Calculations on an In atom (bonded to 5 O; 2.78 Å from the defect) at interstitial H (charge +1; as a hydroxyl; nearest metals Zn at 2.5 Å, Zn at 2.5 Å, In at 2.6 Å, In at 2.7 Å and In at 2.8 Å) in a-InGaZnO (In:Ga:Zn = 1:3:2) with r²SCAN (remark: not checked against measurements; a learned potential made the glass; without the cell's charged background, about 0.2 eV higher per unit of positive charge; with the core hole its sign may differ) yield a ΔEB(In 1s, initial state) with respect to the pristine-film In average of -0.03 eV and an initial-state In 1s core-level binding energy shift relative to the same atom in the defect-free structure of 0.06 eV.
With r²SCAN, we obtain for single-layer SiSe with the SnS-type structure (structure relaxed starting from a polar configuration) (remark: not checked against measurements; the polarization's branch is taken from another method; another form is lower than the polar one) a 2D in-plane polarization Pin of 602 pC/m and a cation effective charge over the full polar displacement of 4.1 e.
Calculations on a Mo atom (bonded to 2 O and 2 Cl, and to 2 N of the surface) of intact adsorbed MoO2Cl2 on (NH2 + H)/GaN(10-10) (one Ga-NH2 bond per top Ga, one N-H bond per top N) (areal coverage of 1.01 per square nanometer) with r2SCAN on r2SCAN+rVV10 geometries (remark: less sure, as electrons probably drifted into a level that the hole pulls down) yield a Bader charge on core-ionised Mo, counting the hole's positive charge of 2.20 e and a ΔN_Bader of the adsorbate (core-hole state minus ground state, overestimates charge transfer) of 0.43.
With GGA-PBEsol, we obtain for grain boundary diffusion of O along the Σ5 (210)[001] symmetric tilt grain boundary in fcc Ir (remark: the same calculation in r2SCAN missed its lab check) an interstitial O Em ∥ [001] of 1.18 eV and an interstitial O Em ∥ [1-20] of 1.18 eV.
With ωB97M-V//ωB97X-D3(BJ), we obtain for the gas-phase dissociation Ge(dmae)2⁻ (rearranged) → Ge(dmae)⁻ (rearranged) + dmae (dmae: 2-dimethylaminoethoxo) (remark: not checked against measurements; the ion is at best metastable) an E_diss at 0 K of 3.40 eV.
Calculations on Al on Zr's site next to Ti on Hf's site in HfZrO4 (Pc) (polar orthorhombic phase, Hf and Zr in alternate (001) planes, charge -1) with r²SCAN (remark: such values missed their lab check) yield an initial-state ΔBE(O 1s) vs. defect-free crystal (single atom at r = 3.0 Å from defect center) of -0.55 eV, an initial-state ΔBE(O 1s) vs. defect-free crystal (single atom at r = 3.2 Å from defect center) of -0.28 eV, an initial-state ΔBE(O 1s) vs. defect-free crystal (single atom at r = 3.4 Å from defect center) of -0.33 eV, an initial-state ΔBE(O 1s) vs. defect-free crystal (single atom at r = 3.7 Å from defect center) of -0.31 eV, an initial-state O 1s core-level binding-energy shift relative to the perfect crystal (single atom 3.9 Å from the defect center, lower value of the 2 inequivalent sites at that distance) of -0.24 eV and an initial-state O 1s core-level binding energy shift relative to the pristine crystal for an atom 3.9 Å from the defect center (higher value of 2 inequivalent site types at that distance) of -0.14 eV.
With PBEsol on HSE06 geometries, we obtain for an Ag atom occupying a Si lattice site (Ag(Si)) in zinc-blende Si0.5Ge0.5 (an ordered alloy, charge -2, spin 1/2, about C1 symmetry, nucleus: Ag with 4 Ge at 2.44 to 2.49 Å, part of the defect, 2.49 Å from the atom with the most spin) a spin density integrated over the atom's Voronoi cell of 0.130 electrons.
Calculations on a surface C atom (bonded to 3 H, and to B of the adsorbate; 0.3 Å below the adsorbate-free surface's top heavy atom) beside reacted BCl3 (split into CH3BCl2 (with CH3 from the slab, with no bond to the surface) and Cl (on Si)) on TMS-silylated amorphous SiO2 with 2.1 O-SiMe3 and 2.1 OH per nm² (areal coverage of 0.69 per square nanometer) with PBEsol ΔSCF on r2SCAN+rVV10 geometries (remark: its lab check passed, but had no case like this; one small patch, and a learned potential made the glass; the surface is metastable, as it has a lower form; other products may be lower) yield a C 1s core ionization energy (relative to the vacuum level of the surface with no adsorbate, calibrated using one experimental peak) of 289.35 eV.